First-principles data

Calculations on LiRu3Si2 (P6/mmm) with GGA-PBEsol yield a density of states within about 0.2 eV of the Fermi level of 1.058 states/eV per atom, a spin polarisation near the Fermi level of 4.55 % and a largest spin moment on one atom of 0.328 μB.

Calculations on WTi (Cmmm) ([010], [100] shear strain component = +3.6%) with r²SCAN yield a density of states within about 0.2 eV of the Fermi level of 1.272 states/eV per atom and a mean Fermi velocity of 4.241 10⁵ m/s.

With r²SCAN, we obtain for WAs2 (tungsten diarsenide) (I4/mmm) a density of states within about 0.2 eV of the Fermi level of 0.594 states/eV per atom and a mean Fermi velocity of 5.812 10⁵ m/s.

Calculations on a sheet of Nb2Se3Te (+2% biaxial strain in its plane) with r²SCAN yield a density of states within about 0.2 eV of the Fermi level of 0.774 states/eV per atom.

With revPBE, we obtain for VInP2Cl2 (P-6m2) a density of states within about 0.2 eV of the Fermi level of 0.748 states/eV per atom.

With LDA, we obtain for HFeS2 (Cmcm) (under 6 GPa pressure) (remark: doubtful) a density of states within about 0.2 eV of the Fermi level of 0.713 states/eV per atom.

Calculations on PtPdGe2 (Pmc21) with WC yield a density of states within about 0.2 eV of the Fermi level of 0.264 states/eV per atom.

Calculations on potarite (HgPd) (P4/mmm) (biaxial ε_∥ = +1.5%, (001) plane) with AM05 yield a density of states within about 0.2 eV of the Fermi level of 0.284 states/eV per atom, a mean Fermi velocity of 9.388 10⁵ m/s, an energy relative to the unstrained cell of 3.064 meV/atom and a mean in-plane stress, positive in tension of 1.845 GPa.

Calculations on Ag5In3 (Pm) with GGA-PBEsol yield a density of states within about 0.2 eV of the Fermi level of 0.271 states/eV per atom.

With r²SCAN, we obtain for FeCoPdNi (Pmmm) a density of states within about 0.2 eV of the Fermi level of 0.455 states/eV per atom, a mean Fermi velocity of 5.089 10⁵ m/s, a spin polarisation near the Fermi level of -40.93 % and a largest spin moment on one atom of 3.131 μB.

With optB88-vdW, we obtain for Ge2Sn3 (R-3m) (remark: doubtful) a density of states within about 0.2 eV of the Fermi level of 0.093 states/eV per atom.

With LDA, we obtain for Ti2ZrS3Se3 (P3m1) (+3% uniaxial strain along [1-100]) (remark: doubtful) a density of states within about 0.2 eV of the Fermi level of 0.229 states/eV per atom.

Calculations on AgO (silver(II) oxide) (P42/mmc) with GGA-PBEsol yield a density of states within about 0.2 eV of the Fermi level of 0.439 states/eV per atom and a mean Fermi velocity of 3.613 10⁵ m/s.

With revPBE, we obtain for Pd3Sc (Pm-3m) (at the lattice parameters of LaPd3) (remark: doubtful) a density of states within about 0.2 eV of the Fermi level of 0.603 states/eV per atom.

With GGA-PBE, we obtain for AlAg5La2 (R-3m) a density of states within about 0.2 eV of the Fermi level of 0.558 states/eV per atom.

With r²SCAN, we obtain for Pb2Si (Imm2) (uniaxial strain ε = -0.75% along [100]) a density of states within about 0.2 eV of the Fermi level of 0.168 states/eV per atom, an energy relative to the unstrained cell of 0.335 meV/atom and a uniaxial stress, positive in tension of -0.301 GPa.